Simulation summary

fluorite CeO2, oxygen vacancy (V(O)), overall spin moment 0 μB when the defect charge is +2, 1 μB when it is +1 / DD-r2SCAN / transition level above valence band (+2/+1) 3.00 eV / transition level below conduction band (+2/+1) 0.60 eV
ordered Ga0.5Al0.5Sb [#115], rhodium-for-aluminum substitution (Rh(Al)), chemically ordered alloy / DD-RSH-CAM (remark: spin-orbit coupling matters here, and is left out; less sure for a partly filled d or f shell; a charge may not be stable) / transition level above valence band (-1/-2) 1.00 eV / transition level below conduction band (-1/-2) 0.16 eV
sphalerite-type CdTe, aluminum in an interstitial position (Al(i)) / r2SCAN+rVV10 with HSE06 band edges (remark: a lower state may be missing; spin-orbit coupling matters here, and is left out; a charge may not be stable; the guest may have taken a host atom's site) / transition level above valence band (+3/+2) 0.69 eV / transition level below conduction band (+3/+2) 0.88 eV / transition level above valence band (+2/+1) 0.80 eV / transition level below conduction band (+2/+1) 0.78 eV
GaInO4Zn [#10], vacancy–tin defect pair (V(In)–Sn(Ga)), ordered cation arrangement, at the In site with 6 O nearest neighbours, mean distance 2.19 Å, net magnetization 2 μB in charge state 0 and 1 μB in charge state -1 / HISS (remark: one charge is never the lowest (negative U); the same atoms are lower as another defect; this method missed its lab check) / transition level above valence band (0/-1) 1.61 eV / transition level below conduction band (0/-1) 2.43 eV